First-principles data

Calculations on the Al_C-O_C complex in cubic diamond (C) (charge 0, spin 1/2, about Cs symmetry, nucleus: C with 4 C at 1.53 to 1.55 Å, 2.32 Å from the atom with the most spin, mean of 2 alike) with r2SCAN on HSE06 geometries (remark: in a test radical the isotropic part was over 25% off the all-electron value) yield an isotropic ¹³C hyperfine coupling constant of 45.9 MHz and an anisotropic ¹³C HFC A_aniso (A∥ = A_iso + 2A_aniso) of 5.19 MHz.
With r2SCAN on HSE06 geometries, we obtain for the Sc_Si-Cᵢ complex in 4H-SiC (4H polytype, charge 0, spin 1/2, on the quasi-cubic site of Si, about Cs symmetry, nucleus: C with 3 Si at 1.81 to 1.83 Å and 1 Sc at 2.11 Å, 3.03 Å from the atom with the most spin) (remark: in a test radical the isotropic part was over 25% off the all-electron value) an isotropic ¹³C hyperfine coupling constant of 9.12 MHz and an anisotropic ¹³C HFC A_aniso (A∥ = A_iso + 2A_aniso) of 3.91 MHz.